First-principles data

Q: What does transition-state theory on r²SCAN+rVV10 give for the reaction Hf(NMe2)4 → C8H23HfN4* + H* (by C-H scission; Hf(NMe2)4 = tetrakis(dimethylamido)hafnium) at a full inhibitor layer of acetic acid (bound by AcOH → C2H3O2* + ½ H2; 7.4 per nm²), less one molecule per cell, on pristine W(110) (1.48 nm² cell, gas at 10 Pa) (remark: not checked against measurements; with estimated vibrations)?
A: The Arrhenius activation energy for reaction from the adsorbed state (250 °C) is 2.00 eV, the log10(A / s⁻¹) for the reaction from the adsorbed state at 250 °C is 8.5, the log10 of the rate constant from the adsorbed state in s⁻¹ at 250 °C is -10.7 and the log10 of the reaction probability at 250 °C is -25.8.

Q: What does optB88-vdW//rev-vdW-DF2 give for the dissociation of adsorbed Ta(CH3NCH2) into adsorbed Ta and adsorbed CH3NCH2 on the Al-terminated Al3Ta(110) surface (remark: this method puts whole depositions too far uphill)?
A: The surface reaction energy ΔE, each adsorbate in its own cell is 1.06 eV.

Q: What does transition-state theory on r²SCAN+rVV10 give for HfCl4 adsorbed on a full inhibitor layer of thiophene (bound by thiophene → C4H4S*; 2.5 per nm²) on pristine Ru(0001) (1.57 nm² cell, gas at 10 Pa) (remark: not checked against measurements; with estimated vibrations)?
A: The log₁₀ of the equilibrium fractional surface coverage of the undissociated molecule at 250 °C, reactions excluded is -3.0.

Q: What does r²SCAN-D4//PBE0-D3(BJ) give for the gas-phase reaction Hf(iBu)4 → HfH(iBu)3 + Me2C=CH2 (remark: not checked against measurements; the saddle lies below the separated products)?
A: The one-step enthalpic barrier at 298 K is 94.9 kJ/mol.

Task: estimate the PBEsol at r²SCAN's lattice result for C on O's site next to Sc on Hf's site in monoclinic HfO2 (space group P21/c) (charge +3, at a 3-fold site of O, C1 symmetry, local vibrational mode: the 2nd highest of 3, an asymmetric O-C-O stretch) (remark: its lab check passed, but had no case like this).
Answer: harmonic vibrational frequency 1047 cm⁻¹

Q: What does PBEsol on r²SCAN+rVV10 geometries give for an isolated slab with 8 metal-atom layers built from bulk ferroelectric Pca21 ZrO2 in the (011) orientation (polar axis c, at +1.5% biaxial strain, with 1 × (OH⁻ added on the positive face and H⁺ added on the negative face) per 39 Å² cell) (remark: not checked against measurements)?
A: The γ_surf (mean of both faces, relative to the equally strained crystal and free H2O at 0 K) is 1.1 J/m2, the energy relative to the bulk monoclinic (P21/c) phase without strain and free H2O at 0 K is 396.9 meV per cation and the ΔE_bulk of the parent crystal at the same strain vs. the strain-free m-phase (P21/c) is 73.4 meV per cation.

Task: estimate the rev-vdW-DF2 result for the reaction SiI* → I* + Si* on Si-terminated TiSi(210) (axes b < c < a) (remark: not checked against measurements).
Answer: surface reaction energy ΔE, each adsorbate in its own cell -0.21 eV

Q: What does PBE0-D3(BJ)//ωB97X-D3(BJ) give for the reactant complex of the gas-phase ligand exchange Ni(CH2CHCH2)Cp + Al(CH3)2Cl → NiCpCl + Al(CH2CHCH2)(CH3)2 (singlet) (remark: not checked against measurements; spin-contaminated)?
A: The relative enthalpy ΔH at 298 K (isolated reactants taken as zero) is -33.4 kJ/mol.

Task: estimate the r²SCAN+rVV10 result for tetrakis(ethylmethylamido)hafnium adsorbed on H-passivated Si(100)-2×1 with each dimer atom bonded to one H (1.18 nm² cell) (remark: not checked against measurements).
Answer: non-dissociative adsorption energy (negative if bound) -0.79 eV

Task: estimate the LDA + Landauer transport result for the Σ13 (431)[-111] symmetric tilt grain boundary in CsCl-type RuAl (remark: the same calculation in r2SCAN missed its lab check on pure metals' clean boundaries; its magnetic state is unsure).
Answer: specific resistance 1.05 fΩ m², mean electron reflection probability 58.9 % and G/A (Landauer) 0.5616 ×10¹⁵ S/m²

Q: What does r²SCAN+rVV10 give for one Ir atom on free-standing monolayer h-BN with a 21.8° tilt boundary of pentagons and heptagons, with N-N bonds (where it lands from above)?
A: The Ir Bader charge is -0.09 e, the Hirshfeld moment on Ir is 0.95 μ_B, the spin moment of the whole cell (N↑ − N↓) is 1 μ_B, the minimum Ir–N distance is 2.00 angstrom and the minimum Ir–B distance is 2.23 angstrom.

Q: What does transition-state theory on rev-vdW-DF2//r²SCAN+rVV10 give for the reaction O-H* + Hf(NO3)4 → O-Hf(NO3)3* + HNO3 at a full inhibitor layer of (dimethylamino)trimethylsilane (bound by SiMe3(NMe2) + H* → SiC3H9* + C2H7N; 2.8 per nm²), less one molecule per cell, on amorphous SiO2 with 4.1 OH per nm² (1.45 nm² cell, gas at 10 Pa) (remark: not checked against measurements; one patch of a glass that a learned potential made; the slab has a lower form; with estimated vibrations)?
A: The Arrhenius activation energy for reaction from the adsorbed state (250 °C) is 0.35 eV, the log10 of the rate constant from the adsorbed state in s⁻¹ at 250 °C is 9.7, the log10(k_rev/s⁻¹) at 250 °C is 12.5, the Arrhenius activation energy for desorption of the gaseous product at 250 °C is 0.66 eV, the log10[k_des(product) (s⁻¹)] at 250 °C is 11.6 and the log10 of the reaction probability at 250 °C is -4.1.

Q: What does harmonic transition-state theory on optB88-vdW//rev-vdW-DF2 give for CCHCHCCCHO* + O* -> CCHCHCCCO* + OH* on Mo (111) (remark: the same calculation in rev-vdW-DF2 missed its lab check on barriers)?
A: The log10 of the forward reaction rate per site in s⁻¹ at unit coverages and 200 °C is -0.6, the log10 of the forward reaction rate per site in s⁻¹ at unit coverages and 300 °C is 1.9, the log10 of the forward reaction rate per site in s⁻¹ at unit coverages and 400 °C is 3.6 and the log10 of the reverse rate constant in s⁻¹ at 300 °C, per site at unit coverages is 4.7.

Task: estimate the ωB97M-V//ωB97X-D3(BJ) result for the gas-phase dissociative electron attachment e⁻ + SiH(NiPr2) → SiH⁻ + NiPr2 (remark: not checked against measurements).
Answer: thermochemical reaction threshold ΔE(0 K) 2.93 eV

Q: What does HSE give for chromium on the molybdenum site in 2H-molybdenum diselenide (remark: this method missed its lab check on levels)?
A: The ZPL for capture of a valence-band hole (initial charge state -1) is 0.88 eV.

Task: estimate the r²SCAN+rVV10 result for the reaction SiHCl3(g) → SiHCl2* + Cl* (dissociative adsorption) at two neighbouring atoms of a step's edge (bare Si and bare Si) on stepped 4H-SiC(000-1) surface with bilayer steps, H-terminated except at the reaction site (2.62 nm² cell) (remark: its electronic state is in doubt).
Answer: TS distance between the two Si atoms that become bonded 3.09 angstrom, R(Cl-Si) in the transition-state geometry, new bond 3.18 angstrom, transition-state interatomic distance of the Si–Cl bond broken in the reaction 2.06 angstrom and lower bound on the imaginary mode frequency at the first-order saddle point 330 cm⁻¹